Relaxed structures from a DFT study of Cd on In's site at the In core of the 90° Shockley partial in InP (F-43m)

They can include metastable forms and reference structures, such as a clean host or a free molecule. Learned potentials proposed many of the starting structures, and made any amorphous part.

The defect in the dipole's cell (CdIn287P288, charge +1), relaxed in r2SCAN:
576
Lattice="20.4103 -20.5032 0.021 22.9027 20.5032 -0.0398 0 0 16.707" pbc="T T T"
P 11.419 -10.674 0.02
In 21.09 -9.822 0.004
P 21.137 -7.262 0.006
P 28.303 -7.26 0.005
In 8.951 -6.395 0.013
In 23.545 -6.398 0.004
In 30.703 -6.425 0.027
P 30.781 -3.86 0.013
P 37.696 -3.925 -0.001
P 8.858 -3.838 0.012
P 23.691 -3.837 0.001
In 3.977 -2.99 0.003
In 18.923 -2.982 -0.001
In 26.097 -2.958 -0.007
P 3.598 -0.438 0.014
P 36.883 2.936 -0.01
P 7.963 3.017 -0.007
P 22.064 2.987 -0.008
P 15.008 3.116 -0.002
In 17.384 3.907 0.009
In 24.482 3.862 -0.011
P 24.596 6.417 -0.004
P 31.884 6.356 0.038
P 17.447 6.45 0.013
In 34.308 7.246 -0.009
In 12.669 7.276 -0.009
In 19.838 7.286 0.002
In 27.017 7.26 0
P 12.653 9.813 -0.004
P 19.846 9.837 0.007
P 27.051 9.822 -0.007
In 15.05 10.639 0.039
In 22.241 10.695 -0.008
In 29.471 10.672 0.005
P 29.438 13.236 -0.018
P 22.189 13.254 -0.016
In 17.396 14.031 -0.002
In 24.594 14.104 -0.023
In 19.642 17.494 -0.035
In 8.245 0.467 0.083
In 31.866 3.778 0.113
P 15.009 13.186 0.093
In 14.524 0.607 0.218
In 33.185 -3.084 0.29
P 33.933 -0.613 0.902
In 12.064 0.6 1.557
P 36.008 -0.627 1.738
In 12.68 -6.319 2.039
P 12.768 -3.743 1.954
P 30.045 -0.496 2.009
In 25.374 0.446 1.993
In 40.864 0.449 2.021
P 11.437 3.053 2.045
In 6.752 3.915 2.049
In 23.231 17.512 2.042
P 22.868 20.061 2.011
P 17.634 -17.507 2.081
In 20.044 -16.648 2.084
P 19.919 -14.095 2.087
P 27.085 -14.047 2.072
In 15.032 -13.267 2.094
In 22.323 -13.24 2.086
P 15.038 -10.687 2.091
P 22.288 -10.684 2.088
P 29.447 -10.655 2.089
In 31.861 -9.885 2.098
In 10.216 -9.775 2.114
In 17.464 -9.823 2.094
In 24.686 -9.819 2.09
P 17.515 -7.255 2.099
P 24.72 -7.264 2.09
P 31.845 -7.349 2.099
P 10.235 -7.188 2.1
In 19.942 -6.402 2.095
In 27.118 -6.416 2.088
P 27.224 -3.859 2.08
P 5.229 -3.823 2.102
P 20.093 -3.841 2.099
In 36.515 -3.139 2.102
In 22.518 -2.967 2.084
In 29.62 -3.036 2.097
In 7.651 -2.924 2.129
In 15.29 -2.93 2.066
P 15.902 -0.439 2.121
P 22.929 -0.425 2.056
In 4.782 0.438 2.12
In 18.276 0.427 2.112
P 4.397 2.981 2.066
P 18.511 2.983 2.093
P 25.704 2.991 2.064
In 35.547 3.718 2.077
In 28.16 3.821 2.074
In 20.903 3.855 2.09
In 13.801 3.954 2.064
P 35.511 6.315 2.066
P 21.008 6.412 2.091
P 28.242 6.389 2.082
P 13.848 6.487 2.095
In 30.676 7.233 2.131
In 9.062 7.313 2.053
In 16.254 7.272 2.102
In 23.407 7.279 2.088
P 16.25 9.816 2.121
P 23.438 9.839 2.084
P 30.707 9.814 2.093
In 18.641 10.667 2.097
In 25.849 10.693 2.081
P 18.59 13.219 2.095
P 25.814 13.256 2.07
In 20.976 14.088 2.075
In 28.23 14.117 2.074
P 20.844 16.645 2.053
In 34.227 -6.532 2.227
P 7.223 -0.383 2.232
P 33.035 2.883 2.251
P 34.166 -3.995 2.413
In 32.35 0.416 2.651
P 12.358 -0.436 3.905
P 39.574 -0.436 4.039
In 28.821 0.427 4.042
In 37.09 0.428 3.985
In 11.649 -2.896 4.099
P 3.528 -0.454 4.146
P 26.432 -0.436 4.135
In 1.127 0.435 4.135
P 14.933 2.976 4.133
P 36.856 2.97 4.145
P 7.884 3.108 4.142
In 39.295 3.84 4.123
In 10.269 3.96 4.128
P 10.259 6.498 4.132
P 24.437 16.644 4.135
In 19.64 17.527 4.129
P 21.229 -17.519 4.175
In 23.624 -16.654 4.177
P 16.281 -14.104 4.176
P 23.507 -14.103 4.178
In 18.701 -13.245 4.174
In 25.898 -13.239 4.176
P 11.424 -10.688 4.192
P 18.679 -10.686 4.177
P 25.853 -10.691 4.179
In 28.246 -9.853 4.179
In 13.838 -9.778 4.174
In 21.092 -9.829 4.177
P 21.138 -7.27 4.179
P 28.246 -7.316 4.182
P 13.866 -7.195 4.16
In 30.66 -6.585 4.193
In 16.314 -6.368 4.187
In 23.543 -6.402 4.177
In 9.033 -6.248 4.187
P 30.639 -4.063 4.17
P 37.706 -3.901 4.203
P 16.433 -3.804 4.199
P 23.681 -3.845 4.173
P 9.069 -3.637 4.186
In 3.936 -2.997 4.174
In 18.9 -2.966 4.186
In 26.086 -2.984 4.167
P 19.355 -0.433 4.243
In 14.747 0.405 4.217
In 21.786 0.437 4.183
P 29.354 2.946 4.185
P 22.088 2.987 4.172
In 17.321 3.836 4.173
In 24.505 3.856 4.159
P 31.88 6.347 4.242
P 17.412 6.393 4.188
P 24.617 6.418 4.168
In 34.311 7.229 4.161
In 12.658 7.3 4.179
In 19.808 7.251 4.178
In 27.035 7.277 4.167
P 12.643 9.838 4.181
P 19.83 9.807 4.18
P 27.081 9.846 4.164
In 15.054 10.621 4.217
In 22.225 10.675 4.172
In 29.503 10.724 4.172
P 22.175 13.233 4.163
P 29.512 13.307 4.154
In 17.396 14.046 4.189
In 24.576 14.088 4.154
In 8.374 0.588 4.345
In 31.849 3.769 4.333
P 15.028 13.159 4.268
In 32.925 -3.12 4.492
P 32.249 -0.632 5.13
In 10.85 0.595 5.642
P 30.17 -0.628 5.952
P 36.128 -0.5 6.132
In 40.811 0.433 6.137
P 5.203 -3.855 6.249
In 29.581 -3.122 6.243
In 7.611 -2.931 6.243
P 4.383 2.984 6.249
P 11.437 3.041 6.181
In 6.75 3.898 6.244
In 13.829 3.862 6.231
In 28.125 3.852 6.248
P 13.838 6.417 6.245
In 9.064 7.299 6.224
P 25.802 13.236 6.239
In 20.97 14.09 6.247
In 28.217 14.092 6.233
P 20.831 16.65 6.222
In 23.218 17.516 6.219
P 22.839 20.067 6.172
P 17.603 -17.517 6.258
In 20.019 -16.658 6.261
P 19.904 -14.102 6.268
P 27.084 -14.059 6.275
In 15.075 -13.225 6.267
In 22.311 -13.247 6.267
P 15.056 -10.659 6.26
P 22.278 -10.69 6.27
P 29.449 -10.663 6.266
In 31.855 -9.867 6.293
In 10.219 -9.779 6.277
In 17.481 -9.814 6.265
In 24.676 -9.827 6.267
P 17.529 -7.254 6.263
P 24.706 -7.274 6.27
P 31.845 -7.329 6.304
P 10.235 -7.191 6.269
In 19.953 -6.403 6.268
In 27.106 -6.444 6.274
In 12.674 -6.31 6.268
P 27.187 -3.891 6.268
P 20.101 -3.846 6.266
P 12.744 -3.725 6.279
In 22.525 -2.975 6.265
In 36.508 -3.048 6.275
In 15.25 -2.919 6.309
P 6.979 -0.443 6.254
P 22.934 -0.435 6.279
In 4.617 0.429 6.259
In 18.127 0.432 6.324
In 25.344 0.459 6.256
P 18.489 2.977 6.265
P 25.685 3.002 6.26
In 20.894 3.84 6.256
In 35.642 3.841 6.276
P 21.001 6.4 6.264
P 28.232 6.411 6.264
P 35.561 6.4 6.251
In 16.234 7.249 6.276
In 23.404 7.264 6.255
In 30.663 7.259 6.306
P 16.242 9.797 6.302
P 23.434 9.825 6.257
P 30.703 9.832 6.267
In 18.635 10.648 6.268
In 25.845 10.675 6.251
P 18.592 13.199 6.267
In 34.238 -6.524 6.371
P 15.67 -0.384 6.439
P 33.221 2.94 6.431
P 34.191 -3.981 6.487
In 33.846 0.464 6.821
P 10.556 -0.449 8.001
In 29.122 0.436 8.196
In 37.363 0.403 8.168
P 13.892 -7.229 8.337
P 8.857 -3.83 8.34
In 3.957 -3.002 8.34
In 26.097 -2.958 8.35
In 11.276 -2.915 8.265
P 39.752 -0.454 8.277
P 26.634 -0.43 8.268
In 1.082 0.428 8.333
In 8.186 0.427 8.29
P 36.882 2.934 8.345
P 7.946 2.99 8.303
P 29.39 2.976 8.314
P 15.006 3.101 8.341
In 10.298 3.931 8.259
In 24.482 3.861 8.347
In 39.295 3.852 8.322
P 10.256 6.466 8.302
In 34.309 7.245 8.343
In 12.664 7.262 8.328
P 12.65 9.801 8.343
P 27.052 9.82 8.346
In 22.235 10.688 8.344
P 22.18 13.246 8.337
P 29.44 13.235 8.331
In 24.583 14.093 8.327
P 24.448 16.651 8.307
In 19.64 17.493 8.32
P 21.223 -17.52 8.352
In 23.616 -16.653 8.351
P 16.283 -14.093 8.361
P 23.514 -14.097 8.357
In 18.702 -13.237 8.36
In 25.898 -13.203 8.351
P 11.42 -10.675 8.371
P 18.676 -10.677 8.36
P 25.876 -10.656 8.357
In 13.844 -9.801 8.355
In 21.09 -9.822 8.359
In 28.278 -9.816 8.356
P 21.136 -7.262 8.362
P 28.303 -7.262 8.362
In 8.953 -6.389 8.356
In 16.333 -6.397 8.358
In 23.545 -6.397 8.36
In 30.702 -6.426 8.38
P 30.781 -3.861 8.366
P 37.694 -3.928 8.353
P 16.479 -3.842 8.359
P 23.691 -3.837 8.357
In 18.924 -2.986 8.362
P 3.502 -0.462 8.361
P 19.327 -0.448 8.384
In 21.74 0.439 8.351
P 22.063 2.986 8.354
In 17.381 3.901 8.354
P 17.44 6.443 8.364
P 24.596 6.416 8.351
P 31.884 6.356 8.391
In 19.832 7.28 8.353
In 27.017 7.259 8.354
P 19.84 9.831 8.36
In 15.045 10.633 8.389
In 29.472 10.671 8.357
P 15.007 13.18 8.445
In 17.393 14.027 8.351
In 31.867 3.777 8.466
In 33.185 -3.085 8.644
In 14.539 0.591 8.553
P 33.935 -0.614 9.255
In 12.023 0.626 9.764
P 36.008 -0.629 10.094
P 12.739 -3.708 10.302
P 11.447 3.07 10.334
P 17.631 -17.508 10.44
In 20.039 -16.647 10.444
P 19.916 -14.095 10.445
P 27.094 -14.067 10.428
In 22.32 -13.238 10.443
P 15.037 -10.688 10.448
P 22.287 -10.684 10.444
P 29.451 -10.681 10.44
In 31.86 -9.892 10.445
In 24.685 -9.82 10.446
P 24.721 -7.266 10.445
P 10.235 -7.191 10.444
In 27.119 -6.419 10.444
In 12.67 -6.292 10.391
P 27.225 -3.862 10.434
P 5.206 -3.844 10.444
In 22.518 -2.969 10.442
In 15.267 -2.933 10.422
P 7.155 -0.461 10.438
P 30.048 -0.497 10.362
P 22.933 -0.428 10.424
In 4.695 0.428 10.416
In 25.376 0.445 10.352
In 40.854 0.447 10.391
P 4.408 2.979 10.416
P 25.704 2.991 10.422
In 35.546 3.718 10.432
In 20.886 3.848 10.446
In 28.16 3.821 10.429
In 6.771 3.896 10.358
In 13.812 3.966 10.4
P 35.51 6.314 10.42
P 20.998 6.405 10.444
P 28.241 6.388 10.436
P 13.845 6.494 10.439
In 9.077 7.282 10.395
In 23.399 7.272 10.441
P 23.432 9.832 10.436
P 30.706 9.813 10.446
In 25.842 10.684 10.433
P 18.587 13.217 10.449
P 25.803 13.246 10.42
In 20.973 14.085 10.429
In 28.219 14.096 10.421
P 20.841 16.642 10.409
In 23.227 17.508 10.397
P 22.855 20.057 10.397
In 15.031 -13.267 10.45
In 10.217 -9.778 10.463
In 17.464 -9.824 10.45
P 31.844 -7.356 10.45
P 17.516 -7.258 10.459
In 19.943 -6.405 10.452
P 20.093 -3.845 10.461
In 36.515 -3.142 10.456
In 7.641 -3.012 10.47
In 29.621 -3.038 10.451
P 15.815 -0.433 10.529
In 18.209 0.426 10.496
P 18.488 2.979 10.45
In 30.676 7.232 10.484
In 16.252 7.273 10.453
P 16.248 9.816 10.473
In 18.639 10.665 10.45
In 34.225 -6.536 10.579
P 33.035 2.883 10.604
P 34.166 -3.998 10.766
In 32.352 0.415 11.005
P 11.989 -0.325 12.219
In 37.087 0.427 12.343
In 11.613 -2.844 12.445
P 39.569 -0.438 12.406
In 28.826 0.427 12.394
P 21.243 -17.52 12.529
In 23.637 -16.654 12.529
P 16.279 -14.105 12.531
P 23.513 -14.105 12.532
In 18.698 -13.246 12.531
In 25.903 -13.246 12.527
P 11.422 -10.686 12.545
P 18.678 -10.687 12.532
P 25.858 -10.698 12.531
In 28.254 -9.866 12.529
In 13.833 -9.769 12.525
In 21.091 -9.831 12.532
P 21.14 -7.273 12.533
P 28.249 -7.327 12.533
P 13.859 -7.183 12.507
In 30.661 -6.589 12.545
In 16.31 -6.365 12.542
In 23.544 -6.403 12.53
In 9.028 -6.284 12.536
P 30.64 -4.067 12.523
P 23.684 -3.848 12.526
P 9.062 -3.677 12.524
In 3.945 -3.006 12.528
In 18.889 -2.968 12.541
In 26.088 -2.985 12.52
P 3.569 -0.454 12.52
P 26.44 -0.439 12.488
In 1.149 0.434 12.503
In 14.503 0.414 12.549
In 21.765 0.434 12.538
In 7.888 0.667 12.531
P 29.355 2.946 12.539
P 14.885 2.978 12.493
P 22.077 2.984 12.526
P 36.854 2.97 12.5
P 7.955 3.148 12.5
In 17.288 3.824 12.528
In 39.293 3.839 12.48
In 10.394 3.922 12.473
In 24.496 3.853 12.513
P 17.401 6.386 12.541
P 24.611 6.415 12.521
P 10.265 6.463 12.483
In 19.799 7.245 12.531
In 34.311 7.23 12.515
In 12.659 7.302 12.529
In 27.031 7.272 12.521
P 12.641 9.838 12.533
P 19.828 9.803 12.534
P 27.076 9.842 12.517
In 22.223 10.673 12.525
In 29.498 10.714 12.526
P 22.176 13.233 12.516
P 29.502 13.297 12.506
In 17.396 14.046 12.543
In 24.578 14.087 12.507
P 24.444 16.645 12.489
In 19.641 17.526 12.485
P 37.706 -3.902 12.558
P 16.42 -3.801 12.554
P 19.328 -0.434 12.602
P 31.88 6.348 12.596
In 15.053 10.62 12.569
P 15.027 13.158 12.621
In 31.849 3.769 12.687
In 32.926 -3.123 12.845
P 32.25 -0.634 13.483
P 30.172 -0.63 14.305
Cd 11.329 0.617 14.448
P 36.123 -0.501 14.487
In 40.825 0.435 14.494
P 22.86 20.07 14.536
P 17.61 -17.516 14.61
In 20.027 -16.659 14.614
P 19.907 -14.104 14.621
P 27.1 -14.061 14.624
In 15.073 -13.223 14.62
In 22.312 -13.248 14.621
P 15.054 -10.657 14.609
P 22.279 -10.692 14.623
P 29.455 -10.675 14.618
In 31.858 -9.867 14.649
In 10.219 -9.781 14.632
In 17.48 -9.814 14.618
In 24.677 -9.828 14.616
P 17.529 -7.255 14.614
P 24.707 -7.276 14.621
P 10.232 -7.193 14.627
In 19.953 -6.404 14.619
In 27.108 -6.447 14.623
In 12.667 -6.296 14.612
P 27.189 -3.894 14.62
P 5.22 -3.841 14.609
P 20.101 -3.85 14.614
P 12.719 -3.706 14.618
In 29.582 -3.124 14.596
In 7.654 -2.996 14.591
In 22.524 -2.978 14.616
In 36.508 -3.048 14.629
P 7.163 -0.443 14.645
P 22.939 -0.439 14.619
In 4.71 0.432 14.612
In 25.347 0.459 14.603
P 4.417 2.982 14.596
P 18.468 2.976 14.616
P 25.685 3.002 14.611
P 11.457 3.115 14.598
In 20.878 3.838 14.607
In 35.64 3.843 14.63
In 6.778 3.902 14.641
In 13.845 3.92 14.606
In 28.125 3.851 14.6
P 20.996 6.399 14.616
P 28.231 6.411 14.617
P 35.559 6.402 14.605
P 13.849 6.462 14.606
In 9.085 7.285 14.583
In 16.249 7.269 14.632
In 23.4 7.265 14.608
P 23.435 9.827 14.61
P 30.701 9.832 14.622
In 18.643 10.657 14.622
In 25.846 10.68 14.605
P 18.598 13.207 14.621
P 25.809 13.244 14.594
In 20.977 14.096 14.601
In 28.224 14.097 14.59
P 20.84 16.655 14.576
In 23.229 17.519 14.575
P 31.845 -7.329 14.658
In 34.238 -6.525 14.725
In 15.227 -2.906 14.66
P 15.565 -0.357 14.747
In 18.053 0.435 14.655
In 30.663 7.258 14.66
P 16.249 9.813 14.657
P 34.191 -3.982 14.841
P 33.22 2.94 14.785
In 33.843 0.465 15.175
In 29.122 0.435 16.548
In 37.363 0.404 16.518
P 10.572 -0.498 16.556
P 39.751 -0.454 16.624
P 26.634 -0.431 16.617
P 21.237 -17.522 16.698
In 23.63 -16.657 16.707
P 16.283 -14.092 16.712
P 23.521 -14.1 16.704
In 18.702 -13.237 16.712
In 25.901 -13.198 16.701
P 18.676 -10.676 16.711
P 25.877 -10.651 16.704
In 13.843 -9.8 16.703
In 28.28 -9.813 16.703
P 13.891 -7.229 16.677
In 16.331 -6.393 16.704
P 16.476 -3.837 16.697
In 11.285 -2.956 16.656
P 19.328 -0.445 16.685
In 1.149 0.429 16.675
In 21.741 0.44 16.68
P 29.389 2.975 16.666
In 39.297 3.853 16.673
In 10.32 3.959 16.68
P 10.26 6.491 16.684
P 24.467 16.664 16.662
